First-principles data

[LDA] In2GaSbAs4 [I-42m, no. 121]: calculated VBM–CBM gap = 0.0 eV
[WC] Ti5MoRu4 [P4/mmm, no. 123]: calculated VBM–CBM gap = 0.0 eV